First-principles data

At the HSE06 hybrid DFT level, a Ca_{Hf}-W_{Hf} pair in monoclinic HfO2 [P21/c, #14] (charge -1, spin 1/2, about C1 symmetry, nucleus: O with 1 W at 1.91 Å, 1 Hf at 2.03 Å and 1 Ca at 2.22 Å, 1.91 Å from the atom with the most spin) shows an oxygen-17 hyperfine interaction tensor eigenvalue closest to zero of 5.93 MHz, a ¹⁷O principal hyperfine coupling constant (middle by magnitude) of 6.94 MHz, an oxygen-17 hyperfine interaction tensor eigenvalue farthest from zero of -7.16 MHz and a core spin-polarisation contribution to A_iso(¹⁷O) of 1.10 MHz.

At the HSE06 hybrid DFT level, Ta_{Al} in α-Al2O3 [R-3c, #167] (charge -3, spin 1/2, about C1 symmetry, nucleus: O with 3 Al at 1.75 to 1.89 Å and 1 Ta at 2.10 Å, 2.1 Å from the atom with the most spin) (remark: this charge is never the stable one) shows an oxygen-17 hyperfine interaction tensor eigenvalue closest to zero of 5.82 MHz, a ¹⁷O principal hyperfine coupling constant (middle by magnitude) of 7.16 MHz, an oxygen-17 hyperfine interaction tensor eigenvalue farthest from zero of -16.1 MHz and a core spin-polarisation contribution to A_iso(¹⁷O) of 5.08 MHz.